Formula  Case  Theory  Result
(110)-oriented L21 AlCo2Cr surface  4.0 Å thick film  PBEsol  DOS near EF (about ±0.2 eV) 1.089 states/eV per atom; highest spin magnetic moment among all atomic sites 0.000 Bohr magnetons
NiPdSi2  thin (010)-oriented layer, ≈11-Å-thick layer, indices in the ordered crystal's lattice basis  RPBE  DOS near EF (about ±0.2 eV) 0.396 states/eV per atom